{"compound": "rhombohedral ordered In0.5Ga0.5P0.75As0.25", "space_group": "R3m, rhombohedral", "system": "-1.5% uniaxial strain along [0001]", "method": "r2SCAN", "effective mass of electrons [m0]": 0.16}
{"compound": "θ-TaN", "space_group": "P-6m2, hexagonal", "method": "CHGNet 0.3.0 (machine-learned potential)", "C44 [GPa]": 76.74, "ν_VRH": 0.388, "longitudinal wave speed c_L in a polycrystal [km s⁻¹]": 5.366, "transverse acoustic velocity v_T in polycrystalline form [km s⁻¹]": 2.300, "Θ_D (elastic) [K]": 348.9}